First-principles data

Pb3Sn2MgS6 (C2/m) by PBEsol → calculated energy gap 0.00 eV
chalcopyrite CuAlS2 (No. 122) by PBEsol → strong optical absorption onset E_onset at 10 μm⁻¹ 2.964 eV, reflectance R at λ = 589 nm 24.87 %, optical constant n at 589 nm 2.986, Im(ñ) at 589 nm 0.094, optical constant n at 193 nm 3.068, Im(ñ) at 193 nm 1.737 [experimental value: refractive index 2.4 (chalcopyrite)]
BaPdBN (P4/nmm) by r2SCAN → atomic volume 16.5 Å^3/atom
Ni3Co (No. 194), -2.4% isotropic strain within the (0001) plane by r2SCAN → total magnetic moment per atom 1.03 μ_B/atom [experimental value: unstrained Ni3Co (Fm-3m): saturation moment per atom 0.9 μB (extrapolated to 0 K and infinite field, magnetic induction)]
TiPdGe (No. 187) by r2SCAN → DOS near EF (about ±0.2 eV) 0.449 states/eV per atom, mean Fermi speed 4.076 10⁵ m/s, VRH shear modulus G 62.88 GPa, E_Hill 166.9 GPa, relative energy E_rel (reference: Pnma structure) 85.62 meV atom⁻¹, Voigt-Reuss-Hill Poisson ratio ν_VRH 0.327
Cd3Zn3S2Se4 (No. 156) by Stillinger-Weber (force field) → lowest optical phonon frequency at Γ (imaginary shown as negative) 38.09 cm^-1
Sc3Ni4Zn2 (No. 12) by HSE06 → E_form -0.43 eV/atom
Pt7Ni5 (No. 25), +2% isotropic strain within the (010) plane by r2SCAN → DOS near EF (about ±0.4 eV) 0.801 states/eV per atom, spin polarization around the Fermi energy -38.99 %, largest atomic spin magnetic moment 1.094 Bohr magnetons, elastic strain energy 12.99 meV atom⁻¹, average in-plane stress (tensile positive) 7.508 GPa
Na2CuF4 (No. 14), +1.2% isotropic strain within the (010) plane by vdW-DF → largest atomic spin magnetic moment 0.664 Bohr magnetons, elastic strain energy 0.954 meV atom⁻¹, average in-plane stress (tensile positive) 0.887 GPa
Li3Zn (No. 225) by GW (G₀W₀@PBEsol) → calculated energy gap 0.00 eV
TaNbW2C3 (No. 160) by v2-sregTM → DOS near EF (about ±0.2 eV) 0.443 states/eV per atom
C12H10Cl2CdN2O4 (P-1) by vdW-DF-cx (remark: doubtful) → hole conductivity effective mass (directional harmonic mean) 1.776 m_0
Hf5RhCo4 (P4/mmm) by SCAN → DOS near EF (about ±0.2 eV) 1.007 states/eV per atom
UMo6S8 (R-3), +3% biaxial strain in the (10-10) plane by PBEsol+D3(BJ)-ATM → DOS near EF (about ±0.4 eV) 0.567 states/eV per atom, spin polarization around the Fermi energy 69.46 %
Sc2PtAgAl4 (No. 38) by SevenNet-0 (machine-learned potential) → VRH shear modulus G 21.61 GPa, E_Hill 60.26 GPa, Voigt-Reuss-Hill Poisson ratio ν_VRH 0.394, polycrystalline longitudinal elastic wave velocity vl 4.612 km s⁻¹, transverse acoustic velocity vT in polycrystalline form 1.927 km s⁻¹, Debye temperature from elastic wave velocities 248.3 K
Cr5W2 (I4/mmm) by r2SCAN → density 11.72 g cm⁻³, average nearest-neighbor distance ⟨dNN⟩ 2.515 angstrom, a-axis length 2.931 angstrom, cell length c 20.70 angstrom, average first-shell bond length around the Cr site 2.614 angstrom
Co2Cu3Fe3 (No. 6) by PET-OMat-S (machine-learned potential) (remark: without LO-TO splitting) → highest phonon wavenumber at q = 0 (without LO–TO splitting) 269 cm^-1
Ga3AlN2As2 (Pm), +1% biaxial strain in the (001) plane by PET-OMat-S (machine-learned potential) → atomic volume 17.0 Å^3/atom
Hf2CoNiSi4 (No. 6), with the lattice vectors of Ti2CoNiSi4 by r2SCAN → average nearest-neighbor distance ⟨dNN⟩ 2.378 angstrom, average of the 16 shortest interatomic distances from the Hf site 2.904 angstrom
Hg5ZnSe5Te (P3), +1% biaxial strain in the (0001) plane by PET-MAD-S 1.6 (machine-learned potential) → atomic volume 29.7 Å^3/atom
C4H12F4O2Se2Sn2 (No. 2) by rVV10 → calculated energy gap 3.44 eV
Sn2MnTe2F2 (No. 115) by HSE06 → total magnetic moment per atom 0.00 μ_B/atom
Ag5FCl4 (No. 139), +1.2% isotropic strain within the (001) plane by GFN1-xTB (tight binding) → calculated energy gap 1.56 eV
ordered SnS0.2Te0.8 (No. 44), with the lattice vectors of Ge5STe4 by PBEsol → DOS near EF (about ±0.2 eV) 0.170 states/eV per atom